Computed values

crystal & case & functional & remark & N-H distance at the transition state (a bond that the reaction forms) [Å] & N-H distance at the transition state (a bond that the reaction breaks) [Å] & N-Si distance at the transition state (a bond that the reaction breaks, shorter of two) [Å] & N-Si distance at the transition state (a bond that the reaction breaks, longer of two) [Å] & lower bound on the transition state's imaginary frequency [cm-1] \\
\hline
pristine β-Si$_{3}$N$_{4}$(0001) & etch step *NH2 + *NH → *N + NH3(g) (NH3 forming from NH2 and a neighbouring NH; once the site has reacted with 3 HCl), simulation cell with a 1.50 nm² cross-section parallel to the surface & r2SCAN+rVV10 & the surface is metastable, as it has a lower form & 1.72 & 1.12 & 1.77 & 2.90 & 834 \\